DFT results

crystal	case	method	remark	thermochemical onset at 0 K [eV]
gas-phase ion-pair formation e⁻ + CoCp(chd) → Co(chd)⁺ + Cp⁻ + e⁻	chd: 1,3-cyclohexadiene	ωB97M-V//ωB97X-D3(BJ)	not checked against measurements	7.94